Formula; System; Functional; Remark; Isotropic C-13 hyperfine coupling of the atom with the most spin (charge state +1) [MHz]
interstitial O near the SiO2/4H-SiC interfaces on both polar faces; 0.6 Å into the amorphous SiO2 from interface 2, the C face, (000-1), of 4H-SiC against SiO2, bonded to 1 C + 2 Si at charge +2, bonded to 2 Si at charge -2; HSE06; "one site in one model; this method missed its lab check"; -0.5